First-principles data

r²SCAN+rVV10 predicts that Hf adatom on a free-standing 1T-HfSe2 monolayer with a nearest-neighbour Se divacancy across the layer, one vacancy in the top and one in the bottom face (saddle-point geometry for through-sheet diffusion) (remark: the spin state depends on the k-mesh) has a site-projected moment of Hf (Hirshfeld scheme) of 1.30 Bohr magnetons and a total magnetic moment of 2 Bohr magnetons.